Calculated properties

According to DFT-r2SCAN, sodium strontium terbium chloride (NaSrTbCl₆) (#143) has a mean atomic volume of 23.5 Å3/atom.

At the DFT-r2SCAN level, alpha-Pa (321) shows a surface energy of 1.78 J/m².